crystal; space group; functional; volume [Å³/atom]
ordered Sn0.5Ge0.5; F-43m; vdW-DF-cx; 29.6